r²SCAN with HSE06 band edges run on alpha-AlF3 (R-3c), Er on Al's site finished: highest stable charge state = 1 e, minimum stable charge q_min = 0.00 e
HSE06 hybrid DFT run on AlInP₂ (P4̄m2), substitutional sodium on the aluminum site (Na_Al) (remark: a charge may not be stable; a further charge may be stable) finished: highest stable charge state = 4 e